Computed values

crystal; symmetry; method; result
ScAgOSe; P4/nmm; r2SCAN; average electron effective mass 0.28 mₑ
Cu3AgCl4; I-42m; LDA; cell volume per atom 19.4 Å³/atom